Simulation summary

the aqueous oxidation of the Si-Si bond of SiH2-Si on an edge of a ten-atom cage cut from silicon and capped with H, as on a (100) face (a cluster model of silicon) by peracetic acid with HF, 3 further explicit waters, etchant at 1 mol/L, its parts already together, multistep oxidation / ωB97M-V/SMD//B3LYP-D4 (remark: this method missed its lab check) / electronic energy of the entrance-channel complex relative to the separated-reactant asymptote: -31.2 kJ mol⁻¹ / ΔE‡_el (separated reactants → TS1, Si-O bond formation): 56.5 kJ mol⁻¹ / electronic energy of INT (adduct) relative to infinitely separated reactants: 43.3 kJ mol⁻¹ / electronic energy of the second transition state relative to the separated reactants (Si-O forms, Si-Si breaks and O-O breaks): 63.6 kJ/mol / electronic energy of the post-reactive complex measured from the reactants at infinite separation: -504.8 kJ mol⁻¹
monoclinic HfO2 (space group P21/c), Si on Hf's site next to a vacancy of O, on the O site with 3 Hf neighbours at a mean 2.08 Å, net spin 0 μB at charge -2 and 1 μB at charge -3, in a metastable form at charge -2 / DD-r2SCAN (remark: it has rearranged away from the named sites; one charge is never the lowest (negative U)) / mass-weighted atomic displacement between the relaxed -2 and -3 charge states: 4.62 amu^½ Å / peak atomic displacement for the -2/-3 charge-state pair: 0.50 angstrom
dimer-reconstructed Ge(100)-(2×1) surface with each dimer atom capped by one H, etch step (*Ge)2(*GeH)GeCl + Cl(g) → (*Ge)2GeCl2 + *GeH• (Cl• breaking the Ge-Ge dimer bond), 1.28 nm² surface cell / HSE06-D3(BJ)//r2SCAN+rVV10 (remark: this method missed its lab check on barriers; a barrierless path may exist; a lower path may exist; its electronic state is in doubt; semilocal DFT tends to lower or remove radicals' barriers; the etchant has already bound at the start; the saddle may be that of another motion) / activation barrier from the start of the path: 0.23 eV / overall barrier (largest rise from any state to a later one): 0.23 eV
O(2×1)/Mo(110) (θ = 0.50 ML, threefold hollow), reaction MoO2Cl2 → MoO2Cl* + Cl* (dissociative adsorption), 1.12 nm² surface cell / rev-vdW-DF2//r2SCAN+rVV10 (remark: not checked against measurements; other bonds change too; the path was followed in a higher electronic state) / reaction energy relative to the separated reactants: -2.14 eV